First-principles data

According to rev-vdW-DF2, the reaction NH3* → NH2* + H* on Ru(0001) precovered with 2.9 PF3 per nm² (1.02 nm² cell) has a N-H bond length in the transition state (breaking bond) of 1.43 Å, a modulus of the imaginary harmonic frequency of the transition structure on a rigid slab of 1200 cm-1, a net Bader charge of the adsorbate at the transition state of -0.07 e and a ZPE(TS) − ZPE(reactant state) of -0.18 eV.